formula	system	theory	remark	result
amorphous HfO₂ with 6.7 OH per 100 Å² of surface	reaction O-H* + HfCp(OMe)3 → O-Hf(OMe)3* + CpH (HfCp(OMe)3 = (cyclopentadienyl)trimethoxohafnium) at a full inhibitor layer of bis(dimethylamino)dimethylsilane (bound by SiMe2(NMe2)2 + H* → SiC4H12N* + C2H7N; 1.7 per nm²), less one molecule per cell,, A = 1.19 nm² per cell	r2SCAN+rVV10	not checked against measurements; one patch of a glass that a learned potential made	reaction energy to the adsorbed products, relative to the separated reactants -1.37 eV; ΔE_rxn (separated reactants → separated products) -0.67 eV
C₂H₄* + O* -> CH₂CH* + OH* on Mo (321)	-	rev-vdW-DF2	not checked against measurements	surface reaction energy ΔE, each adsorbate in its own cell 0.30 eV
the reaction H2O* + F* → HF* + OH* on Cu(111)	-	rev-vdW-DF2	not checked against measurements	surface reaction energy ΔE, each adsorbate in its own cell 0.24 eV
step SiHN(C(CH₃)(NCH(CH₃)₂))(CH(CH₃)₂)(ad) → MeC(NiPr)2(ad) + SiH(ad) at the Ni-terminated (100) face of δ-phase Ni₂Si (axis convention b < a < c)	iPr-amd: N,N'-diisopropylacetamidinate	optB88-vdW//rev-vdW-DF2	not checked against measurements	surface reaction energy ΔE, each adsorbate in its own cell -0.02 eV